Compound & System & Method & Remark & Result \\
\hline
pristine Ru(0001) & reaction [C5H14NSi]* + Hf(OiPr)4 → OiPr* + [C5H14NSi]Hf(OiPr)3* (Hf(OiPr)4 = tetraisopropoxohafnium) at a full inhibitor layer of (dimethylamino)trimethylsilane (bound by SiMe3(NMe2) → SiC5H14N* + ½ H2; 1.9 per nm²), in-plane cell area 1.57 nm² & optB88-vdW//r²SCAN+rVV10 & not checked against measurements & reaction energy to the adsorbed products, relative to the separated reactants 0.09 eV \\
amorphous SiO2 with 4.1×10¹⁴ OH/cm² & reaction O-H* + AlCl3 → O-AlCl2* + HCl, in-plane cell area 1.45 nm² & r²SCAN+rVV10 & not checked against measurements; one patch of a glass that a learned potential made; the slab has a lower form & reaction energy to the adsorbed products, relative to the separated reactants -1.21 eV; ΔE_rxn (separated reactants → separated products) -0.86 eV; gaseous product desorption energy 0.35 eV \\
the reaction MoO2I2* + Al* → MoO2I* + AlI* on Mo(321) & - & optB88-vdW//rev-vdW-DF2 & this method puts whole depositions too far uphill & reaction energy at infinite separation of the adsorbed species 0.15 eV \\
(001)-(2×1) surface of Si, clean away from the reaction site & reaction F* + H* → HF(g) (recombinative desorption) at neighbouring atoms of two dimers in one row (Si-F and Si-H), in-plane supercell area 2.36 nm² & r²SCAN+rVV10 & not checked against measurements & net reaction energy to the desorbed, separated products 3.01 eV; energy of reaction to the adsorbed products (desorption not included) 2.83 eV; ΔE_des of the gaseous product 0.18 eV \\
elementary step CH3CO* + * → CH3C* + O* on W(110) & - & optB88-vdW//rev-vdW-DF2 & not checked against measurements & reaction energy at infinite separation of the adsorbed species -1.82 eV \\
elementary step CH3C(O)2N* + * → CH3C(O)N* + O* on Cu(111) & - & RPBE//rev-vdW-DF2 & not checked against measurements & reaction energy at infinite separation of the adsorbed species -1.49 eV \\
a-SiCN:H (39 at.% H, Si36N22C28H54) & reaction Si-CH3 + HF → Si-F + CH4 of one molecule with one Si-CH3 bond, attack on Si bonded to 2 N and 2 C, cleaving one typical 1.87 Å bond to C that carries 3 H and 1 Si, at 107°, 111° and 115° to that bond & r²SCAN on r²SCAN+rVV10 geometries & the same calculation in r2SCAN+rVV10 missed its lab check on reaction energies; the glass is a bond-switching model & overall reaction energy from the separated molecule and glass to the reacted glass and gaseous by-product (negative if exothermic) -1.88 eV \\
the reaction Ir(EtCp)* → Ir* + (EtCp)* on Ir(111) & - & optB88-vdW//rev-vdW-DF2 & this method puts whole depositions too far uphill & reaction energy at infinite separation of the adsorbed species 0.77 eV \\